Simulation summary

DFT (PBEsol) gives the (010) surface of ZrCuSn (Pnma) (6.5 Å film) a N(E) within ~0.2 eV of EF of 0.783 states/eV per atom.
DFT-LDA predicts that an ordered Ba0.5Sr0.5(10-10) slab (No. 164) (film thickness 11.0 Å) (remark: doubtful) has a N(E) within ~0.2 eV of EF of 1.888 states/eV per atom.
r2SCAN+SOC predicts that a Ge2MgSrZn(100) slab (No. 119) (film thickness 10.9 Å) has a N(E) within ~0.2 eV of EF of 0.366 states/eV per atom.
BEEF-vdW gives a two-dimensional (2D) nanosheet of Nb2PtSe6 (No. 12) (2-layer) a N(E) within ~0.2 eV of EF of 0.204 states/eV per atom.
HISS+SOC gives a HfMoNiTi(110) slab (No. 99) (film thickness 11.2 Å) a N(E) within ~0.2 eV of EF of 0.604 states/eV per atom.
HSE03 gives a BaGa2Mg3(100) slab (No. 12) (film thickness 7.7 Å) a N(E) within ~0.2 eV of EF of 0.518 states/eV per atom.
WC gives a Ge2Ti3(100) slab (No. 127) (film thickness 6.7 Å) a N(E) within ~0.2 eV of EF of 1.336 states/eV per atom.
BEEF-vdW predicts that an AgAl4Co2Ir(11-20) slab (No. 166) (film thickness 10.4 Å) has a N(E) within ~0.2 eV of EF of 0.577 states/eV per atom.
r2SCAN meta-GGA predicts that a Mo3W4(001) slab (No. 12) (film thickness 15.6 Å) has a N(E) within ~0.2 eV of EF of 0.663 states/eV per atom.
HSE06 hybrid DFT predicts that a HfNZr2(11-20) slab (No. 166) (film thickness 4.8 Å) has a N(E) within ~0.2 eV of EF of 0.645 states/eV per atom.
HSE06 hybrid DFT predicts that a (11-20) slab of AuCoIn2Sb2 (slab thickness of about 9 Å, indexed in the ordered cell, In atoms nearest the surface replaced with Ag) has a N(E) within ~0.2 eV of EF of 0.290 states/eV per atom, a spin polarization around the Fermi energy of 2.54 % and a max. atomic spin moment ms of 1.956 Bohr magnetons.
r2SCAN meta-GGA predicts that an AlAu8Pd2(100) slab (No. 12) (film thickness 6.9 Å) has a N(E) within ~0.2 eV of EF of 0.343 states/eV per atom.
vdW-DF gives ThCr2Si2-type As2BaRu2 a N(E) within ~0.2 eV of EF of 0.354 states/eV per atom.
HSE06 hybrid DFT gives a Si6VW2(001) slab (No. 21) (film thickness 6.4 Å) a N(E) within ~0.2 eV of EF of 0.336 states/eV per atom.
DFT (PBEsol) predicts that an AuBaGe(11-20) slab (No. 187) (film thickness 8.9 Å) has a N(E) within ~0.2 eV of EF of 1.000 states/eV per atom.
HSE06 hybrid DFT gives a B2Cr2Ni(100) slab (No. 71) (film thickness 10.6 Å) a N(E) within ~0.2 eV of EF of 0.353 states/eV per atom.
PBEsol+D3 predicts that a (0001) film of Ag3Cu (about 9 Å thick, with Au for the outermost Ag) has a N(E) within ~0.2 eV of EF of 0.233 states/eV per atom.
DFT-LDA predicts that a Co2Ni7(11-20) slab (No. 162) (film thickness 8.5 Å) has a N(E) within ~0.2 eV of EF of 1.405 states/eV per atom, a spin polarization around the Fermi energy of -73.85 % and a max. atomic spin moment ms of 1.719 Bohr magnetons.
DFT-LDA predicts that an Al2NiTi(110) slab (No. 123) (film thickness 8.0 Å) has a N(E) within ~0.2 eV of EF of 0.728 states/eV per atom.
SCAN+rVV10 predicts that a (10-10) slab of MoPd5 (t_film ≈ 8 Å, surface ∥ parent {11-20}_hex, Pt replacing the outermost Pd) has a N(E) within ~0.2 eV of EF of 1.020 states/eV per atom.
r2SCAN meta-GGA predicts that NiCu3Al (R3m) has a N(E) within ~0.2 eV of EF of 0.486 states/eV per atom and a max. atomic spin moment ms of 0.300 Bohr magnetons.
HISS gives the (11-20) surface of Ba2Pd6GaAl (R-3) (13.3 Å film) a N(E) within ~0.2 eV of EF of 0.296 states/eV per atom.
DFT (PBEsol) gives the (0001) surface of ScAl2Si2 (P-3m1) (12.3 Å film) (remark: doubtful) a N(E) within ~0.2 eV of EF of 0.452 states/eV per atom.
HSE06 hybrid DFT gives a CuLa2Mg4Pt(010) slab (No. 38) (film thickness 4.3 Å) a N(E) within ~0.2 eV of EF of 0.472 states/eV per atom.
v2-sregTM gives a NNiSiSr(100) slab (No. 129) (film thickness 3.7 Å) a N(E) within ~0.2 eV of EF of 0.283 states/eV per atom.
HSE06 hybrid DFT gives a (110) slab of Cu2InMg (~11 Å thick, outermost Cu replaced by Zn) (remark: doubtful) a N(E) within ~0.2 eV of EF of 0.254 states/eV per atom.
HSE06 hybrid DFT gives a Co2NiSi3(11-20) slab (No. 164) (film thickness 7.8 Å) a N(E) within ~0.2 eV of EF of 0.378 states/eV per atom.
DFT (PBEsol) gives a Sc3Te4(110) slab (No. 12) (film thickness 7.8 Å) a N(E) within ~0.2 eV of EF of 0.647 states/eV per atom.
r2SCAN meta-GGA gives an inverse Heusler CoGeMn2(110) slab (No. 216) (film thickness 6.0 Å) a N(E) within ~0.2 eV of EF of 0.539 states/eV per atom and a max. atomic spin moment ms of 3.743 Bohr magnetons.
HSE06 hybrid DFT gives a (100) film of TaRu2Ge (about 8 Å thick (on the ordered crystal's own axes), with Cu for the outermost Ru) a N(E) within ~0.2 eV of EF of 0.386 states/eV per atom.
DFT (PBEsol) gives a Ga2LaNi2Sc(10-10) slab (No. 164) (film thickness 7.4 Å) (remark: doubtful: the cells may differ in a second way, such as a distortion that only some of them made, so their differences needn't come from the stated change) a N(E) within ~0.2 eV of EF of 0.606 states/eV per atom.
rev-vdW-DF2 predicts that the (110) surface of TaMo10 (C2/m) (12.4 Å film) has a N(E) within ~0.2 eV of EF of 0.746 states/eV per atom.